Computed values

gas-phase reaction HCHO → CO + H2
functional: PBE0-D3(BJ)
remark: not checked against measurements
enthalpy change for the reaction at 298 K: 31.3 kJ/mol
reaction entropy change, ΔS_r, at 298 K and 1 bar: 109 J/(mol K)

Si in Fd-3m, cubic, [110] compression with full transverse and shear relaxation
functional: DFT-r2SCAN
σ_true (compression positive) at compressive strain ε = 0.8%: 1.42 GPa
σ_true (compression positive) at compressive strain ε = 2%: 3.64 GPa
σ_true (compression positive) at compressive strain ε = 4%: 7.58 GPa
σ_true (compression positive) at compressive strain ε = 6%: 11.8 GPa
σ_true (compression positive) at compressive strain ε = 8%: 16.1 GPa
σ_true (compression positive) at compressive strain ε = 10%: 19.9 GPa

an O vacancy near the interface of amorphous Al2O3 on amorphous In3GaZn2O8, 5.2 Å into the amorphous Al2O3 from interface 1, at a site bonded to 4 Al
functional: TASK
remark: one site in one model; one charge is only metastable; a nearby site is lower; a lower state of another sort isn't counted; a lower structure may be missing; the same calculation in HSE06 missed its lab check
Fermi level above the amorphous In3GaZn2O8 VBM at which charge states +2 and +1 have equal formation energy: 3.00 eV
Fermi level above the amorphous In3GaZn2O8 VBM at which charge states +2 and 0 have equal formation energy: 2.81 eV

Al substituting for one Mo atom 0.7 Å beneath the stepped Mo(321) surface
functional: rev-vdW-DF2
vertical position of Al above the clean surface's outermost atoms: -0.55 Å
deviation of the aluminum atom from the regular lattice position: 0.20 Å
nearest-neighbor Al–Mo distance: 2.73 Å
QTAIM charge of Al: 0.69 e
maximum atomic displacement d_max in the host: 0.09 Å

gas-phase reaction SnH3(SiMe3) → SnH3 + SiMe3
functional: PBE0-D3(BJ)
enthalpy of bond dissociation at 298 K: 278.8 kJ/mol
ΔS(298 K, 1 bar) for the reaction: 162 J/(mol K)

bare monoclinic HfO2(-111), recoil ejection of Hf from the surface, kick along the outward normal to the Hf atom, which has 6 Hf-O bonds to the surface and lies 0.91 Å below the highest atom, 1.31 nm² cell at 0 K, one trajectory after a recoil of 17.38 eV
functional: r²SCAN molecular dynamics
surface-normal KE of Hf (t = 143.48 fs): 1.46 eV
surface-normal KE of Hf (t = 187.42 fs): 0.79 eV
surface-normal KE of Hf (t = 246.3 fs): 0.54 eV

(2×2)-O_fcc/Ir(111) at θ_O = 0.25, surface Ir atom (bonded to H and 9 Ir, and to Si of the adsorbate; 1.1 Å below the adsorbate-free surface's top heavy atom; one of 2 alike) beside reacted SiH3 (split into Si (on Ir and O), OH (with O from the slab, with no bond to the surface) and 2 × H (on Ir)), adsorbed at a surface density of 0.98 × 10¹⁴ per cm²
functional: r²SCAN+rVV10
remark: other products may be lower
Ir-H bond distance: 1.60 Å
smallest bond length d(Ir–Ir): 2.69 Å
longest Ir–Ir bond length: 2.84 Å
surface–adsorbate Ir–Si bond length: 2.31 Å

amorphous Al2O3 with 7.2 OH groups/nm², Al atom (bonded to H and 2 C, and to O of the surface) of intact adsorbed AlHMe2, adsorbed at a surface density of 0.90 × 10¹⁴ per cm²
functional: PBEsol ΔSCF on r²SCAN+rVV10 geometries
remark: its lab check passed, but had no case like this; one small patch, and a learned potential made the glass; the surface is metastable, as it has a lower form; its calibration, in a metal, may not carry over; a bond of the surface opens
Al 2p3/2 XPS peak position on a binding-energy scale zeroed at the adsorbate-free surface's vacuum level and calibrated with one measured line: 77.57 eV

AuAl in P21/m, monoclinic, 0.2 at.% excess Au, monoclinic angle β = 92°
functional: PBEsol + dilute-defect thermodynamics
remark: the same calculation in r2SCAN missed its lab check on diffusion in compounds
effective activation energy at 300 °C of diffusion by the Al vacancy, formation plus migration (across (100)): 1.38 eV
effective activation energy at 300 °C of diffusion by the Au interstitial, formation plus migration (across (100)): 2.20 eV

NbOI2-structured NbOI2 in the monolayer limit, uniform polarization reversal at fixed lattice, s is the path length over all atoms
functional: r²SCAN+rVV10
remark: not checked against measurements
polar displacement of the metals along the metal-oxygen chain axis at s = 0.03 Å: 0.10 Å
polar displacement of the metals along the metal-oxygen chain axis at s = 0.08 Å: 0.08 Å
polar displacement of the metals along the metal-oxygen chain axis at s = 0.12 Å: 0.05 Å
polar displacement of the metals along the metal-oxygen chain axis at s = 0.17 Å: 0.01 Å
polar displacement of the metals along the metal-oxygen chain axis at s = 0.22 Å: 0.00 Å

cleavage of the Si-N bond in Si(NHSiH3)3-NH2 (Si3N4 cluster model) by aqueous HF in the presence of H3PO4, 3 additional explicit water molecules, 1 M preassociated etchant, associative pathway
functional: LC-ωPBE-D3(BJ)/SMD//B3LYP-D4
remark: this method missed its lab check; the change with temperature is unreliable; ωB97M-V's Si-N barriers are far below those from measured etch rates
log10 of the Eyring rate constant per bond (s⁻¹) at 80 °C and 1 M preassociated etchant: 2.2
log10 of the Eyring rate constant per bond (s⁻¹) at 160 °C and 1 M preassociated etchant: 4.3

1L-BN on polar 1L-Al2Se3 (α-In2Se3 type), √7×√7 on √3×√3 cells, rotated by 11°, the polar layer strained to fit, the polar layer's dipole towards BN, which lies on its fourfold side
functional: optB86b-vdW
remark: not checked against measurements
VBM energy difference ΔE_VBM (BN minus polar layer): -1.088 eV
E_v of BN (vacuum level below the polar layer set to zero): -7.826 eV

the aqueous cleavage of the Si-Ge bond of SiH(GeH3)(OH)-GeH3 (a cluster model of SiGe) by OH⁻, 3 further explicit waters, etchant at 1 mol/L, associative path
functional: LC-ωPBE-D3(BJ)/SMD//B3LYP-D4
remark: this method missed its lab check
ΔG_PC relative to isolated reactants (T = 25 °C): -80.4 kJ/mol

amorphous SiO2 with 4.1 OH/nm², reaction [CHO2]* + Hf(NMe2)4 → NMe2* + [CHO2]Hf(NMe2)3 (Hf(NMe2)4 = tetrakis(dimethylamido)hafnium) at a full inhibitor layer of HCOOH (bound by HCOOH + OH* → CHO2* + H2O; 4.1 per nm²), lateral cell area: 1.45 nm²
functional: rev-vdW-DF2//r²SCAN+rVV10
remark: not checked against measurements; an unconfirmed saddle; one patch of a glass that a learned potential made; the slab has a lower form
E_TS relative to the separated reactants: 0.43 eV
energy barrier with respect to the adsorbed state: 1.11 eV

single N-for-O substitution in amorphous-phase In2O3, 4-fold O site, pre-defect In–O distances 2.06/2.08/2.19/2.24 Å
functional: DD-PBE0
remark: a learned potential made the glass; not checked against measurements, and a related check on crystals missed; one site in one model
trap depth E_c − E_t (+/-): 0.80 eV
trap level E_t − E_v (+/-): 1.92 eV

SiC in P63mc, hexagonal, (3,3) stacking fault on (0001), 4H polytype, stacking in Zhdanov notation, counted towards the silicon face
functional: HSE06 on r²SCAN geometries
remark: not checked against measurements
planar fault energy: 1.7 mJ/m²

NaCl-type AlN with Er substituting 8.33% of the cations, zero pressure, one Al44Er4N48 SQS
functional: HSE06 on r²SCAN+rVV10 geometries
remark: this method missed its lab check; 4f levels left out
computed bandgap (counting any defect levels): 4.2 eV

amorphous WO3 with 4.1 OH per nm² (a model of tungsten's native oxide), reaction O-H* + MoOCl4 → O-MoOCl3* + HCl, 1.46 nm² cell
functional: optB88-vdW//r²SCAN+rVV10
remark: not checked against measurements; one patch of a glass that a learned potential made
reaction energy to the adsorbed products, relative to the separated reactants: -0.64 eV
reaction energy from the separated reactants to the separated products: -0.45 eV
desorption energy of the gaseous by-product: 0.19 eV

tetragonal PbTiO3 in P4mm, interstitial C
functional: DD-RSH-CAM
remark: a lower state may be missing; this method missed its lab check on levels
ZPL (h⁺ capture at q = +3): 2.46 eV
lattice relaxation energy for hole capture by the +3 charge state: 1.20 eV
average phonon energy ⟨ħω⟩ for hole trapping at a defect of charge +3: 88 meV
HR factor S, lower limit (h⁺ capture, charge state +3): 13.5
classical barrier ΔE_b for non-radiative hole capture in the +3 charge state: 0.33 eV
peak emission energy E_em for hole capture at charge +3 (if radiative): 1.26 eV

amorphous TiO2 with 4.1 OH/nm², reaction Ru(tmm)(CO)3 → Ru(tmm)(CO)2* + CO (Ru(tmm)(CO)3 = tricarbonyl(trimethylenemethane)ruthenium) at a full inhibitor layer of butylphosphonic acid (bound by BuPO3H2 + OH* → PC4H10O3* + H2O; 3.4 per nm²), less one molecule per cell,, lateral cell area: 1.46 nm²
functional: HSE06-D3(BJ)//r²SCAN+rVV10
remark: not checked against measurements; one patch of a glass that a learned potential made; the reference layer relaxed to a lower form
reaction energy to the adsorbed products, relative to the separated reactants: 1.97 eV
reaction energy from the separated reactants to the separated products: 2.10 eV

amorphous Si3N4, surface groups: 4.3 NH2/nm² + 4.3 NH/nm², reaction BuCCH → C6H9* + H* (by C-H scission, opening one of the surface's Si-N bonds; BuCCH = 1-hexyne), lateral cell area: 1.16 nm²
functional: r²SCAN+rVV10
remark: not checked against measurements; its edge-sharing tetrahedra may be unusually reactive; one patch of a glass that a learned potential made; the slab has a lower form
reaction energy to the adsorbed products, relative to the separated reactants: -0.55 eV

W5Si3 in I4/mcm, tetragonal, single W self-diffusion hop by the vacancy mechanism, 2.73 Å hop between equivalent W 16k sites, jump vector (-0.2, 0.2, 0) in fractional coordinates
functional: DFT-r2SCAN
remark: not checked against measurements
migration energy E_m: 3.10 eV

rutile TiO2 with 1 Zn for Ti and 1 O vacancy in 8 formula units, lowest arrangement found, stress-free, space group Cm, the ideal rutile cell's axes a ≤ b
functional: PBEsol on r²SCAN+rVV10 geometries
remark: not checked against measurements
average Born effective charge of Zn along the a axis: 2.47 e
avg. Zn Born effective charge (BEC, bb component): 2.47 e
average c-axis Born charge of zinc: 2.36 e
average Born effective charge of Ti along the a axis: 5.57 e
avg. Ti Born effective charge (BEC, bb component): 5.57 e
average c-axis Born charge of titanium: 6.49 e

BPSG dielectric containing three boron and two phosphorus atoms per 14 silicon atoms (represented by Si28B6P4O75), reaction P-O + HF → P-F + H-O of one molecule with one P-O bond, one representative bond, r = 1.56 Å, attacked atom P (neighbors O ×4), leaving atom O (neighbors P ×1, Si ×1, bond angle 134°)
functional: r²SCAN+rVV10
remark: this method missed its lab check on reaction energies; the glass is a bond-switching model
reaction energy relative to the gas-phase molecule and the pristine glass (negative = exothermic): 0.34 eV

a-InGaZnO4 obtained at a quenching rate of 3 K ps⁻¹, O atom (neighbours Zn at 1.91 Å (which has 4 O), Zn at 1.97 Å (4 O), In at 2.08 Å (5 O), In at 2.56 Å (6 O)), defect-free, melt-quenched sample 2, broadened by 1 eV, energy scale aligned to the experimental peak of ZnO
functional: r²SCAN with half a core hole
remark: such values missed their lab check; a learned potential made the glass
leading-edge position of the O K-edge XAS at σ_abs = 0.25 Mb: 531.25 eV
intensity-weighted mean energy of the O K-edge absorption (528–548 eV): 538.83 eV
position of the 1st of 3 absorption peaks at the O K edge: 534.7 eV
photon energy of O K-edge absorption peak 2 of 3: 538.2 eV
energy of the 3rd of 3 peaks in the O K-edge XAS spectrum: 541.7 eV

C in Fd-3m, cubic, O(C)-V(C) associate, charge 0, spin 1, about C3v symmetry, nucleus: O with 3 C at 1.53 Å, part of the defect, 2.73 Å from the atom with the most spin
functional: PBEsol on HSE06 geometries
Fermi contact hyperfine coupling a_iso of ¹⁷O: 13.6 MHz
oxygen-17 anisotropic hyperfine constant b, defined by A∥ = a + 2b: -0.31 MHz
eQV_zz/h at the ¹⁷O nucleus: 12.7 MHz
site spin magnetisation (Voronoi-cell integration): 0.014 electrons

perovskite LaPdO3, structure optimized with r2SCAN, axes chosen so that b > a > c
functional: LAK
areal ballistic conductance for transport normal to the (111) plane: 0.415 ×10¹⁵ S/m²

the gas-phase ion-pair formation e⁻ + Mo(NtBu)H → MoH⁻ + NtBu⁺ (rearranged) + e⁻
functional: ωB97M-V//ωB97X-D3(BJ)
remark: not checked against measurements; unsure, as CCSD(T) disagrees; a ground state's spin is unsure
E_th (thermochemical, 0 K): 9.45 eV

magnesium-doped HfO2 in the polar Pca2_1 phase, Mg on 3.12% of cation sites with compensating V_O on 1.56% of O sites, cell and ions relaxed to zero stress, single Hf31MgO63 SQS cell, single-domain state, 1 along the long axis, 3 along P measured from the fluorite phase
functional: DFT-PBEsol
remark: not checked against measurements
elastic stiffness constant C11: 374 GPa
elastic stiffness constant C22: 385 GPa
elastic stiffness constant C33: 385 GPa
elastic stiffness constant C23: 128 GPa
elastic stiffness constant C13: 115 GPa
elastic stiffness constant C12: 145 GPa

gas-phase reaction Ge(OMe)4 + H2S → Ge(OMe)3(SH) + MeOH
functional: ωB97M(2)//PBE0-D3(BJ)
remark: not checked against measurements
ΔH(298 K) of reaction: -4.7 kJ/mol

free pair of neutral scandium and selenium atoms, unrestricted formalism, lowest electronic state obtained
functional: scalar-relativistic PBE0
remark: unlike r2SCAN's
net number of unpaired electrons at 1.4 Å: 1

vacant O site in a stack of non-crystalline HfO2 between TiN(111) contacts with 5.2×10¹⁴ more O atoms per cm², 1.3 Å from the outermost electrode layer at interface 1, site with 1 Hf + 3 Ti nearest neighbours, areal density 8.6×10¹³ cm⁻²
functional: DFT-r2SCAN
remark: one site in one model; the defect moves or rebonds away from this site; not checked against measurements
formation energy with E_F at the electrode Fermi level, relative to O2 molecules: 5.74 eV
E_scav(O), this site → interstitial in the electrode interior (negative = exothermic): 6.84 eV
ΔE(O at this site + existing V_N in electrode → O on the N site), negative if downhill: 0.85 eV
segregation energy of this site's O to the nearer interface (negative = segregation favored): 0.00 eV